Computed values

| crystal | symmetry | system | method | remark | result |
|---|---|---|---|---|---|
| S7SeV2W2 | P1, #1 | tantalum-on-vanadium substitution (Ta_V) (site 1 of 2), site fraction 1/4 | SOGGA11 | - | electronic density of states near the Fermi level (within about 0.4 eV) 0.337 states/eV per atom; DOS spin polarization near EF -13.57 %; cell spin magnetic moment 2.836 μB; largest single-site spin moment (m_max) 0.762 μB |
| C5Ta2WZr2 | C2/m, #12 | - | HSE06 | - | electronic density of states near the Fermi level (within about 0.4 eV) 0.218 states/eV per atom |
| Cu2Ga2ScY | P-3m1, #164 | zirconium-on-scandium substitution (Zr_Sc), site fraction 1/6 | HISS | - | electronic density of states near the Fermi level (within about 0.4 eV) 0.354 states/eV per atom |
| CoNiSi | Pnma | - | PBEsol | - | electronic density of states near the Fermi level (within about 0.4 eV) 0.788 states/eV per atom |
| CaFeNiSi2 | I-4m2 | Mo substituting for Fe, 1 in 5 | LDA | - | electronic density of states near the Fermi level (within about 0.4 eV) 0.597 states/eV per atom |
| Ag2InY5 | I4/mcm, #140 | - | BEEF-vdW | - | electronic density of states near the Fermi level (within about 0.4 eV) 1.284 states/eV per atom |
| LaPdSn | Pnma, #62 | - | HSE06 | - | electronic density of states near the Fermi level (within about 0.4 eV) 0.565 states/eV per atom |
| PtIn2 | Fm-3m | - | HSE06 | - | electronic density of states near the Fermi level (within about 0.4 eV) 0.367 states/eV per atom |
| Nb3Ni | Pm-3n, #223 | - | HSE06 | - | electronic density of states near the Fermi level (within about 0.4 eV) 0.831 states/eV per atom |
| Mo3Ti5 | Pmm2, #25 | neutral boron in an interstitial position (B_i), periodic cell with 32 atoms | r²SCAN+SOC | - | electronic density of states near the Fermi level (within about 0.4 eV) 1.224 states/eV per atom |
| Al3AuHf3NiPd | P3, #143 | - | AM05 | - | electronic density of states near the Fermi level (within about 0.4 eV) 0.572 states/eV per atom |
| L12 InPt3 | Pm-3m, #221 | arsenic-on-indium substitution (As_In), 25% As doping | HSEsol | - | electronic density of states near the Fermi level (within about 0.4 eV) 0.434 states/eV per atom |
| BiHfSbZr | P-3m1, #164 | - | r²SCAN+SOC | - | electronic density of states near the Fermi level (within about 0.4 eV) 0.388 states/eV per atom |
| ordered TaW0.5Mo0.5 | F-43m, #216 | - | WC | - | electronic density of states near the Fermi level (within about 0.4 eV) 0.727 states/eV per atom |
| TiPd2Zn3 | P4mm | - | mBEEF | - | electronic density of states near the Fermi level (within about 0.4 eV) 0.470 states/eV per atom; DOS spin polarization near EF 7.12 %; largest single-site spin moment (m_max) 0.495 μB |
| BaLuNiO5Yb | Imm2, #44 | - | PBEsol | 4f moments left out | electronic density of states near the Fermi level (within about 0.4 eV) 0.245 states/eV per atom; DOS spin polarization near EF -56.11 %; largest single-site spin moment (m_max) 0.882 μB |